Compound  Space group  Case  Method  Remark  Result
W(110) (clean surface)  -  reaction Mo(CO)6 → Mo(CO)5* + CO* at a full inhibitor layer of pyrrole (bound by pyrrole → C4H4N* + ½ H2; 4.7 per nm²), 1.48 nm² cell, gas at 10 Pa  transition-state theory on r²SCAN+rVV10  not checked against measurements; an unconfirmed saddle; the inhibitors move aside, over an unknown barrier; with estimated vibrations  log10 of net reaction events per site per second at 150 °C, disregarding competing reactions -14.8; log10 of net reaction events per site per second at 250 °C, disregarding competing reactions -12.5; log10 of net reaction events per site per second at 350 °C, disregarding competing reactions -10.9
InCl3 adsorbed on hydroxylated β-Ga2O3(010), with 5.8 terminal OH and 5.8 bridging OH per nm²  -  coverage 0.73 per nm², intact  HSE06-D3//r²SCAN+rVV10  not checked against measurements; counts from the monomer, though the vapour can be largely dimers  binding energy to the surface (negative if bound) -2.60 eV
polar orthorhombic (Pca2_1) ZrO2, Y on 3.12% of cation sites, Ga on 3.12% of cation sites, compensating O vacancies on 1.56% of O sites  -  stress-free, one quasi-random Zr30YGaO63 cell, uniform polarization reversal with oxygen crossing the cation planes, through Pbcm  LDA  not checked against measurements  polarization reversal barrier 118.3 meV per formula unit; end-point energy difference of the switching path (final minus initial) at fixed dopant arrangement 2.9 meV per formula unit; spontaneous polarisation along c, taken as half the switched charge 67.9 μC/cm2
RuSi  Pm-3m  in tension along [100], other stresses relaxed  r²SCAN  past the first instability in r2SCAN  shortest Ru–Ru bond length at peak stress among bonds present in the unstrained crystal 2.84 Å; largest separation of initially neighboring ruthenium atoms at the highest stress reached 3.23 Å; shortest Si–Si bond length at peak stress among bonds present in the unstrained crystal 2.84 Å; largest separation of initially neighboring silicon atoms at the highest stress reached 3.23 Å; smallest ruthenium–silicon separation at maximum stress between atoms that were neighbours at zero strain 2.57 Å; maximum Ru–Si bond length at peak stress (bonds as defined in the unstrained crystal) 2.57 Å